First-principles data

formula	space group	functional	bulk modulus [GPa]
CuGeSb	P213	PBEsol	86